{"compound": "Pt", "space_group": "Fm-3m", "system": "free-standing 2.26 nm thick (111) film, 10 atomic layers, 300 K, current along [1-21]", "method": "RPBE on rescaled PBEsol geometries", "remark": "not checked against measurements", "ballistic conductance per width G/W at -0.2 eV relative to the Fermi level [G₀/nm]": 51.0, "ballistic conductance per width G/W at -0.1 eV relative to the Fermi level [G₀/nm]": 53.2, "ballistic conductance per width G/W at +0.1 eV relative to the Fermi level [G₀/nm]": 42.7, "ballistic conductance per width G/W at +0.2 eV relative to the Fermi level [G₀/nm]": 34.6}
{"compound": "H–Si(110) (one Si–H bond per top-layer atom)", "system": "O atom (in Cl2HMoO2; bonded to Mo, and to Si of the surface) of reacted MoO2Cl2 (turned into Cl2HMoO2 (with H from the slab, on Si)), at a coverage of 0.80/nm²", "method": "PBEsol ΔSCF on r2SCAN+rVV10 geometries", "remark": "not checked against measurements; other products may be lower; less sure, as electrons probably drifted into a level that the hole pulls down", "O 1s core-level shift (CLS) from the line of O bound to Mo in gas-phase MoO2Cl2 [eV]": -2.31}